Simulation summary

r2SCAN gives Ti3Mo2Pt (space group P4/mmm) (at 4 GPa) a change in volume of -1.987 %. r2SCAN predicts that Be4SeTe3 (space group P-4m2) (at 4 GPa) has a change in volume of -5.467 %. r2SCAN predicts that VTiSiC3 (space group P3m1) (at 3 GPa) has a change in volume of -1.456 %. r2SCAN gives ScAlN2 (space group P3m1) (at 2.5 GPa) a change in volume of -1.429 %. r2SCAN gives lanthanum indium oxide (space group P6_3/mmc, #194) (pressurized to 4 GPa) a change in volume of -2.637 %. PBEsol predicts that 1T-palladium diselenide (space group P-3m1, #164) (pressurized to 5 GPa) has a change in volume of -5.404 %. HSE06 predicts that AgIn3As2S2 (space group P-4m2) (at 4.5 GPa) has a change in volume of -6.573 %. r2SCAN gives Cd4Hg3S6Se (space group R3m, #160) (pressurized to 1 GPa) a change in volume of -1.625 %. r2SCAN gives In6NP4As (space group P3m1, #156) (pressurized to 1 GPa) a change in volume of -1.365 %. r2SCAN predicts that VMo3Cu4Al4 (space group I4mm, #107) (pressurized to 16 GPa) has a change in volume of -7.876 %. r2SCAN gives HfSiC2 (space group P63mc) (at 5 GPa) a change in volume of -2.669 %. r2SCAN predicts that SrCa2O3 (space group P-3m1, #164) (pressurized to 4 GPa) has a change in volume of -3.384 %.